First-principles data

Within PBEsol, Pb substituting for Pt (next to 2 Cu and 10 Pt) in Pt7Cu [Fm-3m] (1.79% Pb) is found to have a density of states N(E) averaged over approximately EF ± 0.4 eV of 1.108 states/eV per atom. A neutral Au monovacancy (site 2 of 3) in Hf₃Au₅ [P4/mmm] (32-atom cell) was studied in PBEsol, where its density of states N(E) averaged over approximately EF ± 0.4 eV equals 0.548 states/eV per atom. Within PBEsol, Sc₃Te₄ [P1̄] is found to have a density of states N(E) averaged over approximately EF ± 0.4 eV of 0.459 states/eV per atom. Ti2TaFe [P4/mmm] was studied in HSE12s, where its density of states N(E) averaged over approximately EF ± 0.4 eV equals 0.597 states/eV per atom. Sc substituting for Y (14-fold site) in MgY4Zn2Al [R-3m] (1 in 16) was studied in r²SCAN, where its density of states N(E) averaged over approximately EF ± 0.4 eV equals 0.760 states/eV per atom. Ti₅Cu₂Al₃ [P1̄] was studied in HSEsol, where its density of states N(E) averaged over approximately EF ± 0.4 eV equals 0.629 states/eV per atom. Hf₃Fe₂In₃ [P31m] was studied in r²SCAN+SOC, where its density of states N(E) averaged over approximately EF ± 0.4 eV equals 0.705 states/eV per atom. Within TM, GeSi₇C₂ [R3m] is found to have a density of states N(E) averaged over approximately EF ± 0.4 eV of 0.099 states/eV per atom. Neutral Zn on the Ca site in Ca₂Zn₆Si₃ [P31m] (33-atom cell) was studied in HSE06 (remark: doubtful: the cell's symmetry or starting geometry may have kept it from a lower structure), where its density of states N(E) averaged over approximately EF ± 0.4 eV equals 0.194 states/eV per atom. Within BEEF-vdW, a Pd-for-Ni substitution in NiAu₃ [C2/m] (1 in 8) is found to have a density of states N(E) averaged over approximately EF ± 0.4 eV of 0.664 states/eV per atom. Within HSE06, CaHg₂ [P6/mmm] is found to have a density of states N(E) averaged over approximately EF ± 0.4 eV of 0.382 states/eV per atom. Within TM, a neutral Hf monovacancy (site 1 of 2) in HfAs [R3m] (28-atom cell) is found to have a density of states N(E) averaged over approximately EF ± 0.4 eV of 0.391 states/eV per atom. Within EV93, BeCdPb₂As₄ [C2] is found to have a density of states N(E) averaged over approximately EF ± 0.4 eV of 0.112 states/eV per atom. Within mBEEF, a neutral Y vacancy (site 2 of 3) in Mg4Y5Ag [P4/mmm] (40-atom cell) is found to have a density of states N(E) averaged over approximately EF ± 0.4 eV of 0.913 states/eV per atom. A neutral Ni monovacancy in HfPdNiAl [P6₃mc] (32-atom cell) was studied in PBEsol, where its density of states N(E) averaged over approximately EF ± 0.4 eV equals 0.565 states/eV per atom. La₄InTe₃ [I4/mmm] was studied in HSE06, where its density of states N(E) averaged over approximately EF ± 0.4 eV equals 0.336 states/eV per atom. Sr substituting for Cd in CdO [Fm-3m] (1 in 16) was studied in PBEsol (remark: doubtful: the average over energy may be far from the value at the Fermi level itself, and can even change the other way), where its density of states N(E) averaged over approximately EF ± 0.4 eV equals 0.287 states/eV per atom. Within r²SCAN, Mn2FeNi [Cm] is found to have a density of states N(E) averaged over approximately EF ± 0.4 eV of 1.354 states/eV per atom. Within r²SCAN+D3(BJ), Nb substituting for Ta (site 2 of 2) in 6R-TaS2 [R3m] (25% Nb) is found to have a density of states N(E) averaged over approximately EF ± 0.4 eV of 0.519 states/eV per atom. Within r²SCAN-L, Sc3PdAl3Si2 [P31m] is found to have a density of states N(E) averaged over approximately EF ± 0.4 eV of 0.433 states/eV per atom. Within HSE06, a Pt-for-Cu substitution (next to 6 Ag and 6 Cu) in Ag₂Cu₇ [R3̄] (1 in 28) is found to have a density of states N(E) averaged over approximately EF ± 0.4 eV of 0.233 states/eV per atom. A neutral interstitial H atom in La₃GeN [C2/m] (30-atom cell) was studied in PBEsol, where its density of states N(E) averaged over approximately EF ± 0.4 eV equals 0.647 states/eV per atom. Within WC, a Cu-for-Ni substitution in MgNiSi [P4/nmm] (1 in 8) is found to have a density of states N(E) averaged over approximately EF ± 0.4 eV of 0.475 states/eV per atom. A neutral Ga vacancy in Mg3Ni2Ga [Fd-3m] (24-atom cell) was studied in LDA, where its density of states N(E) averaged over approximately EF ± 0.4 eV equals 0.535 states/eV per atom.